r²SCAN+rVV10 gives the etch step (*N)2(*NH)HfF + HF(g) → (*N)2HfF2···*NH2 (HF adding across the Hf-N back bond (to *NH); Hf in place of the reacting Si atom; the site also has a dative bond to *NH) on β-Si3N4(0001) with surface group densities of 6.0 nm⁻² for NH2 and 6.0 nm⁻² for NH (in-plane cell area of 1.50 nm²) (remark: charges from the smooth valence density) a total Bader charge of the atoms that came from the gas (at the transition state) of -0.04 e and a total Bader charge of the atoms that came from the gas (with the products adsorbed) of -0.27 e. r²SCAN+rVV10 predicts that the etch step (*O)2SiF2 + FNO(g) → (*O)SiF3 + *ONO (FNO breaking the Si-O back bond; once the site has reacted with 1 HF) on (101) surface of α-cristobalite SiO2 with a single-silanol density of 4.9 nm⁻² (in-plane cell area of 1.63 nm²) (remark: charges from the smooth valence density) has a total Bader charge of the atoms that came from the gas (with the products adsorbed) of -0.50 e.